Simulation summary

formula & symmetry & case & functional & atomic volume [A^3/atom] \\
\hline
Ga$_5$InN$_6$ & P31m & - & DFT-PBEsol & 12.0 \\
ordered TiTaSi$_{0.25}$Ge$_{0.75}$ & Amm2 & +1.2% biaxial strain in the (100) plane & DFT-PBEsol & 16.9 \\
ordered Ru$_2$CS$_{0.5}$Se$_{0.5}$ & P-6m2 & - & DFT-HSE06 & 12.5 \\
S$_2$Se$_2$SnW & P-3m1 & - & rVV10 & 22.5 \\
ordered Al$_{0.5}$In$_{0.5}$GaNAs & Pm & +3% biaxial strain in the (001) plane & DFT-PBEsol & 17.8 \\
AgAuInNi & F222 & - & SevenNet-0 (machine-learned potential) & 17.0 \\
ordered InP$_{0.2}$Sb$_{0.8}$ & R3m & -3% biaxial strain in the (0001) plane & HISS & 31.1 \\
In$_2$Sn$_2$Te$_5$ & Cm & - & DFT-r2SCAN & 32.6 \\